Computed values

VSrO₃F in P-62m | DFT (r2SCAN) | magnetic moment: 0.00 μ_B/atom
Ta₂O₃ in R-3 | r²SCAN+rVV10 | formation energy from the elements: -2.62 eV per atom
GaNbO3 in P21/c | DFT (r2SCAN) | density: 5.31 g/cm^3 | energy relative to competing phases: 46 meV atom⁻¹ | cohesive energy: 5.90 eV per atom
Ag₂Ge₂RuS₅ in P2₁ | r²SCAN+rVV10 | average volume per atom: 19.6 Å³ per atom
Sn₃InSb(01-12) surface in R3m | r²SCAN+rVV10 | surface energy σ: 0.75 J/m2
BaB₆O(112) surface in P4/mmm | DFT (r2SCAN) | electron work function: 3.80 eV
Sr7Al2Cr2Ti4Si2O17 in I4/mmm | DFT (r2SCAN) | computed band gap Eg: 0.00 eV
Mn₂NiLaN₃ in P4/nmm | DFT (r2SCAN) | largest local moment: 3.20 μ_B | magnetization: 0.02 T | absolute value of the spin polarization at EF: 38 % | lowest energy among non-FM spin configurations, referenced to FM: -67 meV per magnetic atom
CuFeC₂O₆ in P2₁/c | r²SCAN+U+rVV10 | formation energy from the elements: -1.42 eV per atom
Fe4O5 in C2 | r²SCAN+U | density: 4.81 g/cm^3 | energy relative to competing phases: 152 meV atom⁻¹
GaCr₂NbC₂ in P6₃/mmc | DFT (r2SCAN) | density: 6.82 g/cm^3 | energy relative to competing phases: -32 meV atom⁻¹ | cohesive energy: 5.56 eV per atom | D(EF): 0.28 per eV per atom
MnHoPS in P-3m1 | r²SCAN+rVV10 (remark: 4f moments left out) | magnetic moment: 0.00 μ_B/atom
VCuSi in Pmma | DFT (r2SCAN) | magnetic moment: 0.00 μ_B/atom
BeBa₂N₂ in C2/m | diffusion Monte Carlo on cohesion (with LDA's fixed nodes, against r²SCAN) | change in cohesive energy on going from DFT to diffusion QMC: -0.18 eV per atom
VPbCsSe₄ in P2₁/c | r²SCAN+rVV10 | magnetic moment: 0.00 μ_B/atom
TaMgLu₂O₅N in Pc | r²SCANh | computed band gap Eg: 4.97 eV